crystal  theory  N-N distance (broken bond, in the product) [Å]  N-N Mayer bond order (broken bond, in the product)  Rh-N distance (new bond in the product) [Å]  Rh-N Mayer bond order (new bond in the product)  Hirshfeld charge on the Rh in the product [e]
gas-phase oxidative addition of N2H4 to RhCl3 to form Rh(NH2)2Cl3  ωB97X-D3(BJ)  3.11  0.18  1.79  1.31  0.61